Simulation summary

r²SCAN+rVV10 gives IL-type (ilmenite) NdGaO3 (space group R-3, zero stress) (remark: not checked against measurements; the ilmenite-type cell's phonons weren't tested) an average Nd–ligand bond length of 2.358 Å, an effective CN of Nd atoms of 5.5, an average Ga–ligand bond length of 2.020 Å and an effective CN of Ga atoms of 5.9.